PBEsol on rescaled r²SCAN geometries gives cleavage through a sheet of S on Mo sites in the (100) plane of Mo (space group Im-3m) (2.52 S per nm² or 1 per 4 primitive cells of the plane, neutral cell, cut between atomic planes 1.58 Å apart) (remark: the same calculation in r2SCAN missed its lab check; may be of another magnetic state) a change in the relaxed work of separation per S atom (its segregation energy from the crystal to the new surface, negative if it embrittles) of -2.75 eV and a relative change in the relaxed work of separation (from the pure crystal's) of -15.9 %.

r²SCAN predicts that cleavage along a (111) plane doped with S at Ir sites in iridium (space group Fm-3m) (3.91 S atoms/nm² (1 per 4 primitive surface cells), charge-neutral supercell, cleaved between atomic layers 2.22 Å apart) (remark: this method missed its lab check) has a change in the relaxed work of separation per S atom (its segregation energy from the crystal to the new surface, negative if it embrittles) of -2.57 eV and a relative change in the relaxed work of separation (from the pure crystal's) of -32.0 %.